1. CdF₂ (111)/YF₃ (101) interface: r2SCAN+rVV10 work of separation 1.01 J/m2, shortest interatomic distance across the interface 2.19 Å, interface dipole Δ -0.28 eV